1. AlNO4 in P3121: HSE06@PBE computed band gap 7.77 eV
2. hexagonal NbTa₂C₃ in P6̄m2, #187, uniaxial strain ε = -2% along [0001]: r2SCAN (remark: doubtful: the k-mesh, or the interpolation on it, may be too coarse) energy relative to the unstrained cell 9.503 meV/atom, uniaxial stress, positive in tension -12.96 GPa